Calculated properties

dissociation step *MoO2(CH3)I → *MoO2I + *CH3 on the (110) facet of Mo | rev-vdW-DF2 (remark: the barrier may be too low, as DFT didn't follow the whole path) | TS Mo···C distance (bond cleavage) 2.99 Å | TS imaginary mode frequency with a frozen slab (absolute value) 147 cm-1 | Q_ads^TS (Bader, net) -2.31 e | ΔZPE‡ (forward) -0.05 eV
tetragonal niobium trialuminide (I4/mmm), Nb randomly substituted for Al, D0₂₂ structure, 12.0 defects per 100 lattice sites, i.e. 16% of the Al sublattice, static lattice, directionally averaged | r²SCAN + Kubo-Greenwood on PBEsol geometries (remark: not checked against measurements; the host has few or slow carriers, so it may be off severalfold) | residual resistivity ρ0 254 μΩ-cm | residual resistivity per unit defect concentration 21 μΩ cm per % of sites
rock-salt TiN (Fm-3m), Mn on Ti's site | PBEsol (remark: not checked against measurements) | site-projected magnetic moment at the solute, μ_solute 3.1 μB | defect-induced magnetic moment change ΔM 3.5 μB | rate of change of formation energy with (001) in-plane biaxial tensile strain 10 meV/% | strain coefficient of the formation energy for uniaxial stress along [100], tension positive 4 meV/%
the gas-phase ion-pair formation e⁻ + GeF4(NH3) → GeF3(NH3)⁺ + F⁻ + e⁻ | r²SCAN-D4//ωB97X-D3(BJ) (remark: not checked against measurements) | thermodynamic threshold (T = 0 K) 9.04 eV
the aqueous cleavage of the Ge-Si bond of GeH3-SiH3 (a cluster model of SiGe) by water, 3 further explicit waters, in pure water, direct path with no adduct | B3LYP-D4/C-PCM (remark: this method missed its lab check; ωB97M-V's barriers for Ge and SiGe are far above those from measured etch rates) | ΔG at 25 °C from the lower to the upper of the two points defining the ωB97M-V barrier 204.1 kJ/mol
gas-phase reaction CH2CHCHCHCCH → CH2CHCHCCCH + H | ωB97M(2)//PBE0-D3(BJ) (remark: not checked against measurements) | reaction enthalpy ΔrH at T = 298 K 432.3 kJ/mol
first transition state in the aqueous cleavage of the Si-Si bond of SiH3-SiH3 (a cluster model of silicon) by water, 3 further explicit waters, in pure water, direct path with no adduct; at this point: Si-O forms, Si-Si breaks and 2 H transfers | ωB97M-V/SMD//B3LYP-D4 | Si-Si Wiberg bond order (bond to the leaving group) 0.41 | intrinsic atomic orbital partial charge on the central silicon atom 0.85 e | intrinsic atomic orbital (IAO) charge of the departing silicon -0.13 e | Wiberg index for the partially formed Si-O bond 0.56
wurtzite-type ZnO(10-10), clean surface, reaction ZnCl2* + DME(g) → ZnCl2(DME)* (DME = 1,2-dimethoxyethane) at a top Zn atom (originally bonded to 3 O), 1.34 nm² supercell | rev-vdW-DF2//r²SCAN+rVV10 (remark: not checked against measurements; a state may be metastable) | ligand-uptake reaction energy -1.14 eV
amorphous In-Ga-O with In:Ga = 1:1, O atom (bonded to 1 In and 3 Ga; 3.07 Å from the defect) at an O vacancy holding one H (charge +1; as H on metal; the missing O was bonded to 3 In and 1 Ga; nearest metals Ga at 1.8 Å, In at 2.3 Å, In at 2.4 Å, Ga at 3.2 Å and In at 3.3 Å) | r2SCAN (remark: not checked against measurements; a learned potential made the glass; without the cell's charged background, about 0.2 eV higher per unit of positive charge; with the core hole its sign may differ) | initial-state O 1s core-level binding energy shift relative to the O average in the defect-free film 0.46 eV | ΔEB(O 1s, initial state) with respect to the same site in the defect-free cell -0.12 eV
slab of Si(111) whose top-layer atoms are each capped with one H, etch step (*Si)Si(OH)3 + H2O(g) → *SiH + Si(OH)4(g) (H2O breaking the last Si-Si back bond; once the site has reacted with 2 H2O), cell area 1.15 nm² | r²SCAN+rVV10 (remark: its k-points omit Γ, so the gap may be too wide; may include the relief of strain in an etched pit) | vacuum-aligned highest occupied level of the product slab, free of gaseous products -5.07 eV | slab LUMO energy vs. vacuum after reaction, with any gas-phase product removed -3.58 eV
amorphous HfO2 with 6.7 OH per nm², reaction O-H* + Hf(MeCp)2Me(OMe) → O-Hf(MeCp)2Me* + MeOH (Hf(MeCp)2Me(OMe) = methoxo(methyl)bis(methylcyclopentadienyl)hafnium) at a full inhibitor layer of aniline (bound by aniline + OH* → C6H6N* + H2O; 4.2 per nm²), less one molecule per cell,, 1.19 nm² cell, gas at 10 Pa | transition-state theory on r²SCAN+rVV10 (remark: not checked against measurements; a surface atom is drawn up, over an unknown barrier; one patch of a glass that a learned potential made; with estimated vibrations) | EA (Arrhenius) for volatile product desorption at 250 °C 0.33 eV | lg(A/s⁻¹), desorption of the gaseous product, T = 250 °C 15.7 | log10 of the desorption rate constant of the gaseous product in s⁻¹ at 250 °C 12.5
NiAl (Pm-3m), interstitial H, under 1 bar of H2, if no compound forms | RPBE on rescaled r²SCAN geometries (remark: not checked against measurements) | log₁₀ ceq (dissolved H atoms per host atom, T = 100 °C) -14.6 | log₁₀ ceq (dissolved H atoms per host atom, T = 400 °C) -9.5 | log₁₀ ceq (dissolved H atoms per host atom, T = 800 °C) -7.1